Computed values

ordered CaZr0.5Ti0.5O3 [P4mm, #99] | DFT (PBE) | wavenumber of the lowest-lying optical phonon at the Brillouin zone centre (negative if imaginary) 105.7 1/cm | ⟨ε∞⟩ 4.415 | static refractive index n(0) averaged over directions 2.101 | extraordinary minus ordinary refractive index -0.096
Sn4AlInN2 [P-6m2] | PW91 | near-Fermi-level density of states (DOS, window half-width ≈ 0.2 eV) 0.346 states/eV per atom
PtSSe, ultrathin sheet | PET-OMat-S (machine-learned potential) | E_form -0.4 eV per atom
orthorhombic mercury oxide, +2.25% shear strain between [001] and [100] | PBE+D3(BJ) (remark: doubtful) | total (electronic + ionic) dielectric constant 12; vs measured: unstrained HgO (Pnma): static permittivity = 12.6 (298 K, red form, at 100 kHz)